Computed values

| Compound | Symmetry | System | Theory | Remark | Change in relaxed work of separation per Pd atom (bulk-to-surface segregation energy, negative if embrittling) [eV] | Change in relaxed work of separation ΔW_sep/W_sep,0 relative to the pure crystal [%] |
|---|---|---|---|---|---|---|
| Ru | P6₃/mmc | cleavage along a (0001) plane doped with Pd at Ru sites, 3.95 Pd per nm² or 1 per 4 primitive cells of the plane, neutral cell, cut between atomic planes 2.13 Å apart | r2SCAN+rVV10 on r2SCAN geometries | the same calculation in r2SCAN missed its lab check | -0.93 | -9.0 |